Ba₃AlSb₃ (Cmce) / r2SCAN+rVV10 / lattice thermal conductivity in its best direction at 300 K by the Boltzmann equation in r2SCAN 1.25 W/(m K)
Zr₂SiAsSe₂ (P4̄m2) / rev-vdW-DF2 / magnetic moment 0.00 μB per atom
YAlGe (Cmcm) / r²SCAN / density 5.15 g/cm³ / energy above competing phases -28 meV/atom / cohesive energy 4.59 eV/atom / states at Fermi level 0.26 per eV per atom
CrN2 (P63/mmc) / r²SCAN / lattice thermal conductivity in its best direction at 300 K by the Boltzmann equation in r2SCAN 203.99 W/(m K) / rise in the lattice thermal conductivity in r2SCAN at 300 K with one isotope of each element 7.1 %
In2AlSb3 (I-4m2) / r2SCAN+rVV10 / lattice thermal conductivity along a at 300 K by the Boltzmann equation in r2SCAN 13.58 W/(m K) / lattice thermal conductivity along b at 300 K by the Boltzmann equation in r2SCAN 13.58 W/(m K) / lattice thermal conductivity along c at 300 K by the Boltzmann equation in r2SCAN 7.91 W/(m K) / free path beyond which half of the heat is carried at 300 K by the Boltzmann equation in r2SCAN 239.9 nm / mean lattice thermal conductivity with one isotope of each element at 300 K by the Boltzmann equation in r2SCAN 11.76 W/(m K) / share of the heat-carrying phonons' scattering that is by four-phonon collisions at 300 K by the Boltzmann equation in r2SCAN 20.0 %
MgGeTe2 (P3m1) / r2SCANh / volume 31.0 Å³ per atom
cubic Sc₂O₃ (Ia3̄) / HSE / calculated band gap 5.69 eV; vs measured: band gap = 6.0 eV (approximate)
BaCaFe₂N₂ (P4̄m2) / r²SCAN / shear modulus 45 GPa / Young's modulus 116 GPa